Computed values

(11-20)-oriented Zr₄GaSb surface (space group P-6m2); r2SCAN; E_vac − E_F: 3.9 eV
(100)-oriented Ca₂Th₃Hf₅N₁₀ surface (space group C2/m); r2SCAN; E_vac − E_F: 1.6 eV
LiFe2Ir4Ga (space group I41/amd), (213) surface; r2SCAN; E_vac − E_F: 4.1 eV
(21-31)-oriented YRh₅ surface (space group P6/mmm); r2SCAN; E_vac − E_F: 4.4 eV